Compound  Symmetry  Case  Method  Remark  b(¹⁹⁵Pt) (A_∥ = a_iso + 2b) [MHz]
wurtzite AlN  P63mc  Pt on Al's site, charge -1, spin 1, about Cs symmetry, nucleus: Pt with 4 N at 2.11 to 2.17 Å, part of the defect and with the most spin  HSE  transition-metal guests' couplings missed their lab check; the orbital term is left out, and may be large  -88.7